Simulation summary

| Crystal | Space group | System | Method | Remark | Formation enthalpy [eV per atom] |
|---|---|---|---|---|---|
| RbPbCl3 (rubidium lead trichloride) | R-3c | - | DFT-r2SCAN | - | -1.7 |
| yttrium zirconium oxide Y2ZrO2 | I4/mmm | - | MS1 | doubtful: it includes the strain energy of another functional's geometry | -2.1 |
| ordered In0.5Sc0.5N | P-3m1 | P-3m1 atomic arrangement with 25% mixed pairs | DFT (LDA) | doubtful: it includes the strain energy of another functional's geometry | -1.3 |
| MoRu6Co intermetallic | Cmm2 | - | DFT-r2SCAN | - | 0.1 |
| BaIn6Al2 intermetallic | P4/mmm | - | optPBE-vdW | - | -0.1 |
| InSbSeTe2 | R-3m | R-3m order with 33% unlike pairs | SOGGA11 | doubtful: it includes the strain energy of another functional's geometry | -0.2 |
| barium lanthanum titanium carbide BaLaTi2C5 | P4/mmm | - | WC | doubtful: it includes the strain energy of another functional's geometry | 0.4 |
| ordered In0.4Ga0.6Sb | Cm | - | PBEsol+D3 | doubtful: it includes the strain energy of another functional's geometry | -0.1 |
| lithium yttrium ruthenium oxide LiY2RuO6 | P2_1/c | - | DFT-r2SCAN | - | -2.8 |
| HfZrTi4Mo2C6 | Pm | - | PET-OMat-S (machine-learned potential) | - | -0.6 |
| Ga2SbNAs2 | P3m1 | - | DFT-HSE06 | doubtful: it includes the strain energy of another functional's geometry | 0.1 |
| silver gold indium sulfide AgAuIn2S4 | P222_1 | - | PET-OMat-S+D3(BJ) (machine-learned potential) | - | -0.4 |
| Mg2ZrCu intermetallic | I4/mmm | - | r2SCAN+rVV10 | doubtful: it includes the strain energy of another functional's geometry | -0.1 |
| Ag2TiS3 | Cmc21 | - | MS-B86bl | doubtful: it includes the strain energy of another functional's geometry | -0.6 |
| nickel cadmium zinc selenide Ni2CdZn2Se5 | I-4m2 | - | optB88-vdW | doubtful: it includes the strain energy of another functional's geometry | -0.4 |
| lanthanum gold sulfide La5AuS8 | I-4 | - | DFT-r2SCAN | - | -2.2 |